formula & space group & functional & result \\
\hline
Sc$_{3}$P$_{2}$ & Pnma & DFT (r2SCAN) & shear modulus of elasticity 64 GPa; Young's modulus of elasticity 158 GPa \\
CaFe2O4-type La$_{2}$BaO$_{4}$ & - & hybrid DFT (HSE06) & calculated E$_{g}$^dir 4.62 eV \\
SnTiO$_{4}$ & Cmmm & DFT (r2SCAN) & D$_{calc}$ 5.67 g/cc; energy above the lowest-energy combination of other phases 25 meV per atom; cohesive energy E$_{c}$ 5.79 eV per atom \\
WHo$_{6}$O$_{12}$ & R$\bar{3}$ & Boltzmann equation in r²SCAN & coherence fraction κ$_{C}$/(κ$_{P}$ + κ$_{C}$) at 300 K from r2SCAN BTE calculations 10.68 %; maximum-to-minimum directional phonon thermal conductivity ratio at 300 K from the r²SCAN functional 1.32; minimum over directions of the r2SCAN lattice thermal conductivity (LTC) at 300 K 3.85 W m-1 K-1; mean phonon Γ/ω (r2SCAN, 300 K) 2.4 %; directionally averaged lattice thermal conductivity κ$_{L}$ at 300 K from the r2SCAN phonon BTE 4.26 W m-1 K-1 \\